Calculated properties

| formula | symmetry | method | net magnetic moment [μB per atom] |
|---|---|---|---|
| Mn₅Fe₂ | C2/c | r2SCAN | 0.00 |